| Crystal | Symmetry | Method | Result |
|---|---|---|---|
| rubidium gold sulfide RbAuS | Cmcm, no. 63 | r2SCAN+rVV10 | field gradient Vzz (Au) -54.9 ×10²¹ V/m²; field gradient's asymmetry (Au) 0.07 |
| CaScPt$_2$Zn intermetallic | I-4m2, no. 119 | DFT (r2SCAN) | field gradient Vzz (Pt) -25.5 ×10²¹ V/m²; field gradient's asymmetry (Pt) 0.90 |
| Zr$_4$PtGa$_3$ intermetallic | Pmm2, no. 25 | DFT (r2SCAN) | field gradient Vzz (Pt) -15.9 ×10²¹ V/m²; field gradient's asymmetry (Pt) 0.72 |
| Tb$_2$Au$_2$In intermetallic | P4/mbm, no. 127 | DFT (r2SCAN) | field gradient Vzz (Au) 21.4 ×10²¹ V/m²; field gradient's asymmetry (Au) 0.53; quadrupole coupling size (Au) 283 MHz; highest NQR line (Au) 148 MHz |